Compound  Theory  Remark  Elevation of the antimony atom above the sheet's outer plane of atoms with charge 0 [Å]  net Bader charge of Sb in the 0 charge state [e]  Total magnetic moment (spin only) in charge state -1 [μB]  Shortest Sb–Se bond length, charge state -1 [Å]  Elevation of the antimony atom above the sheet's outer plane of atoms with charge -1 [Å]  net Bader charge of Sb in the -1 charge state [e]
an adatom of Sb on free-standing monolayer PdSe2 (pentagonal)  hybrid DFT (HSE06)  such sites, shapes and spins missed their lab check  1.03  0.71  0.0  2.57  1.17  0.82